Simulation summary

HSE06 ΔSCF run on a-HfO2 on a-InGaZn4O7, Zn atom (bonded to 4 O at 1.95 to 2.06 Å; 2.6 Å from the defect's centre; 1.8 Å into the amorphous InGaZn4O7 from the interface) at an O vacancy (charge +2; 0.6 Å into the amorphous InGaZn4O7 from the interface) in a stack (remark: atoms' shifts narrowly missed their lab check; one small model of the interface; includes a wider rearrangement of the stack) finished: XPS binding-energy shift of Zn 2p from the same atom's defect-free value = 0.31 eV
r²SCAN run on TaC in Fm-3m, interstitial V (remark: not checked against measurements) finished: solution energy of V relative to bulk V = 7.68 eV